r²SCAN gives amorphous zinc tin indium oxide (Sn/(Zn+Sn+In) = 0.33, In/(Zn+Sn+In) = 0.29) (remark: a learned potential made the glass) a static dielectric constant of 15.2.
r²SCAN gives amorphous boron silicon aluminum oxynitride (B0.49Si0.39Al0.12O0.994N0.468) (remark: a learned potential made the glass) a static dielectric constant of 4.85.
r²SCAN gives amorphous Si0.64Al0.19Li0.17O1.65 (remark: a learned potential made the glass) a static dielectric constant of 5.44.
r²SCAN gives amorphous In63Zn32Ga5 oxide (remark: a learned potential made the glass) a static dielectric constant of 14.9.
r²SCAN gives amorphous Hf64Al36 oxide (remark: a learned potential made the glass) a static dielectric constant of 16.4.
r²SCAN gives amorphous Hf0.76Ta0.19Zr0.05Ox (remark: a learned potential made the glass) a static dielectric constant of 19.0.
r²SCAN predicts that amorphous Sn0.74Si0.11W0.08In0.07O2.04 (remark: a learned potential made the glass) has a static dielectric constant of 13.1.
r²SCAN predicts that amorphous Ta70Ti30 oxide (remark: a learned potential made the glass) has a static dielectric constant of 22.8.